First-principles data

At the HSE06 on r2SCAN geometries level, an H atom (of a hydroxyl; nearest O at 0.992 and 1.85 Å; its O has Zn at 1.97 Å (which has 4 O), In at 2.28 Å (6 O), In at 2.45 Å (6 O)) at interstitial H (charge -1; as a hydroxyl; nearest metals In at 2.6 Å, Zn at 2.6 Å, In at 2.7 Å, In at 2.8 Å and Zn at 2.9 Å) in a-In–Ga–Zn–O with cation ratio In:Ga:Zn = 10:1:1 (remark: such values missed their lab check, which had only other elements; a learned potential made the glass; it may ionize in a larger cell; metals trap two of the electrons, and in HSE06 such forms are almost never as stable as charge +1) shows a ²H quadrupole coupling constant C_Q of 0.216 MHz and a η (EFG) of 0.03. At the LAK on r2SCAN geometries level, an H atom (neighbours Ga at 1.55 Å (which has 3 O); nearest O at 2.71 and 2.74 Å) at an O vacancy holding one H (charge -1; as H on metal; the missing O was bonded to 2 Ga and 1 Zn; nearest metals Ga at 1.6 Å, Zn at 1.6 Å, Ga at 1.9 Å, Zn at 3.6 Å and Ga at 3.8 Å) in a-InGaZnO4 (remark: such values missed their lab check, which had only other elements; a learned potential made the glass; metals trap two of the electrons, and in HSE06 such forms are almost never as stable as charge +1; includes a lasting rearrangement of the glass) shows a ²H quadrupole coupling constant C_Q of 0.082 MHz and a η (EFG) of 0.01. According to LAK on r2SCAN geometries, an H atom (neighbours Zn at 1.67 Å (which has 3 O), Zn at 1.68 Å (3 O); nearest O at 2.89 and 2.90 Å) at an O vacancy holding one H (charge +1; as H on metal; the missing O was bonded to 4 Zn; nearest metals Zn at 1.7 Å, Zn at 2.1 Å, Zn at 2.8 Å, Zn at 3.2 Å and Zn at 3.6 Å) in a-GaZnO (Ga:Zn = 1:5) (remark: such values missed their lab check, which had only other elements; a learned potential made the glass; includes a lasting rearrangement of the glass) has a ²H quadrupole coupling constant C_Q of 0.066 MHz and a η (EFG) of 0.40. At the r2SCAN level, an H atom (neighbours Ga at 1.58 Å (which has 3 O); nearest O at 2.52 and 2.66 Å) at an O vacancy holding one H (charge -1; as H on metal; the missing O was bonded to 1 In, 1 Ga and 2 Zn; nearest metals In at 1.4 Å, In at 2.1 Å, In at 2.1 Å, Zn at 3.0 Å and Ga at 3.4 Å) in a-In–Ga–Zn–O with cation ratio In:Ga:Zn = 4:2:3 (remark: such values missed their lab check, which had only other elements; a learned potential made the glass; metals trap two of the electrons, and in HSE06 such forms are almost never as stable as charge +1) shows a ²H quadrupole coupling constant C_Q of 0.066 MHz and a η (EFG) of 0.05.